Calculated properties

amorphous In-Ga-Zn oxide (In:Ga:Zn = 10:1:1), O atom (neighbours Ga at 1.84 Å (which has 4 O), In at 2.08 Å (5 O), In at 2.13 Å (5 O)), defect-free, quenched sample 1, 1 eV broadening, energy scale calibrated to ZnO's measured peak
functional: r2SCAN with half a core hole
remark: not checked against measurements; a learned potential made the glass
O K-edge σ_abs at peak 1 of 2: 1.08 Mb
O K-edge XAS peak cross-section (peak 2 of 2): 0.78 Mb

amorphous InGaZnO4 of low density (5.24 g/cm³), O atom (neighbours Zn at 1.92 Å (which has 4 O), Zn at 2.11 Å (5 O), In at 2.12 Å (6 O), In at 2.16 Å (6 O)), defect-free, quenched sample 2, 1 eV broadening, energy scale calibrated to ZnO's measured peak
functional: r2SCAN with a full core hole
remark: not checked against measurements; a learned potential made the glass
O K-edge σ_abs at peak 1 of 4: 1.11 Mb
O K-edge XAS peak cross-section (peak 2 of 4): 0.80 Mb
absolute height of the 3rd of 4 oxygen K-edge absorption peaks: 0.58 Mb
O K-edge XAS peak cross-section (peak 4 of 4): 0.38 Mb

amorphous In-Ga-Zn-O (In:Ga:Zn = 5:1:6), O atom (of a hydroxyl; neighbours Zn at 1.94 Å (which has 4 O), Zn at 2.22 Å (5 O), In at 2.26 Å (6 O); H at 0.991 Å; 0.99 Å from the defect) at interstitial H (charge +1; as a hydroxyl; nearest metals Zn at 2.2 Å, Zn at 2.3 Å, Zn at 2.4 Å, In at 2.8 Å and In at 2.9 Å), broadened by 1 eV, energy scale aligned to the experimental peak of ZnO
functional: r2SCAN with half a core hole
remark: not checked against measurements; a learned potential made the glass
O K-edge σ_abs at peak 1 of 4: 0.96 Mb
O K-edge XAS peak cross-section (peak 2 of 4): 1.25 Mb
absolute height of the 3rd of 4 oxygen K-edge absorption peaks: 1.31 Mb
O K-edge XAS peak cross-section (peak 4 of 4): 0.62 Mb

amorphous In-Ga-Zn-O (In:Ga:Zn = 1:1:2), O atom (neighbours Ga at 1.83 Å (which has 4 O), Ga at 1.84 Å (4 O), In at 2.21 Å (6 O)), no defects, quench #1, broadening = 1 eV, energy calibrated to expt. ZnO peak
functional: r2SCAN with half a core hole
remark: not checked against measurements; a learned potential made the glass
O K-edge σ_abs at peak 1 of 2: 1.19 Mb
O K-edge XAS peak cross-section (peak 2 of 2): 0.87 Mb

amorphous In-Ga-O with In:Ga = 3:1, O atom (of a hydroxyl; neighbours In at 2.12 Å (which has 5 O), In at 2.28 Å (6 O), In at 2.30 Å (6 O); H at 0.987 Å; 0.99 Å from the defect) at interstitial H (charge +1; as a hydroxyl; nearest metals In at 2.4 Å, Ga at 2.7 Å, In at 2.7 Å, In at 2.8 Å and In at 2.9 Å), broadened by 1 eV, energy scale aligned to the experimental peak of ZnO
functional: LAK with a full core hole on r2SCAN geometries
remark: not checked against measurements; a learned potential made the glass
O K-edge σ_abs at peak 1 of 2: 1.23 Mb
O K-edge XAS peak cross-section (peak 2 of 2): 0.75 Mb

amorphous In-Ga-Zn-O (In:Ga:Zn = 1:1:4), O atom (neighbours Zn at 1.86 Å (which has 4 O), Zn at 1.89 Å (4 O), In at 2.08 Å (5 O)), no defects, quench #4, broadening = 1 eV, energy calibrated to expt. ZnO peak
functional: r2SCAN with a full core hole
remark: not checked against measurements; a learned potential made the glass
O K-edge σ_abs at peak 1 of 3: 0.83 Mb
O K-edge XAS peak cross-section (peak 2 of 3): 0.89 Mb
absolute height of the 3rd of 3 oxygen K-edge absorption peaks: 0.36 Mb

amorphous In-Ga-Zn oxide (In:Ga:Zn = 5:1:3), O atom (neighbours Ga at 1.85 Å (which has 4 O), Zn at 1.97 Å (4 O), In at 2.11 Å (5 O), Zn at 2.46 Å (3 O); 3.19 Å from the defect) at an O vacancy (charge 0; the missing O was bonded to 2 In and 2 Zn; nearest metals Zn at 1.7 Å, Zn at 1.8 Å, In at 2.4 Å, In at 2.7 Å and Zn at 2.7 Å), 1 eV broadening, energy scale calibrated to ZnO's measured peak
functional: LAK with a full core hole on r2SCAN geometries
remark: not checked against measurements; a learned potential made the glass
oxygen K-shell absorption cross-section σ at the spectrum's only peak: 1.13 Mb

amorphous In-Ga-Zn-O (In:Ga:Zn = 2:1:1), O atom (neighbours Zn at 1.83 Å (which has 3 O), In at 2.06 Å (5 O), In at 2.17 Å (6 O)), no defects, quench #1, broadening = 1 eV, energy calibrated to expt. ZnO peak
functional: LAK with a full core hole on r2SCAN geometries
remark: not checked against measurements; a learned potential made the glass
O K-edge σ_abs at peak 1 of 3: 1.10 Mb
O K-edge XAS peak cross-section (peak 2 of 3): 0.60 Mb
absolute height of the 3rd of 3 oxygen K-edge absorption peaks: 0.57 Mb